According to TM, Cd₃Hg₃SSe₅ (space group Cm) (remark: doubtful: it includes the strain energy of another functional's geometry) has an E_form of -0.33 eV atom⁻¹. At the WC level, Cs2KInF4 (space group Cm) shows an E_form of -2.59 eV atom⁻¹.